DFT results

* MoH2(EtCp)2 adsorbed on Mo(110): rev-vdW-DF2 shortest bond between an Mo atom of the adsorbate and an Mo atom of the surface 2.67 angstrom, shortest C–Mo bond length between adsorbate and surface 2.15 angstrom, shortest H–Mo bond length between adsorbate and surface 1.90 angstrom, largest C-C bond length inside the adsorbate 1.53 angstrom, longest Mo-C bond length in the adsorbate 2.42 angstrom, longest Mo-H bond length in the adsorbate 2.09 angstrom